Y2NiIn (P4/mmm)
functional: r²SCAN
calculated band-gap energy: 0.00 eV